Computed values

r²SCAN+rVV10 gives Fr$_{5}$AuPoO$_{2}$ (P4/mmm) an electron eff. mass (ab plane) of 0.47 m_0 and an electron effective mass along c of 0.34 m_0.